First-principles data

C15 Ir2Y by r2SCAN meta-GGA → electronic density of states near the Fermi level (within about 0.4 eV) 0.724 states/eV per atom
Hf4CN3 (R-3m), (11-20) surface, 8.0 Å film by revPBE → vacuum work function 2.7 eV
m-hafnium oxide (001) surface, 10.5 Å thick layer by HSE06@PBE → E_vac − E_CBM 2.4 eV [experiment: HfO2 (phase not stated): electron affinity 2.7 eV]
W-Au compound WAu (Pm-3m, no. 221) by RPBE → average volume per atom 17 Å3/atom
In4GaSb5 (indium gallium antimonide) (Imm2, no. 44) by PET-MAD-S 1.6 (machine-learned potential) → average volume per atom 34 Å3/atom
Zn2SeS (P-4m2, no. 115) by r2SCANh → theoretical band gap E_g 2.9 eV
BiInBr6, neutral Bi vacancy in a sheet, under +2.4% of biaxial strain in its plane, 32-atom cell by PBE+D3 → VBM depth below vacuum 6.9 eV
lanthanum hexaboride (Pm-3m, no. 221) by DFT-LDA → electronic density of states near the Fermi level (within about 0.2 eV) 0.130 states/eV per atom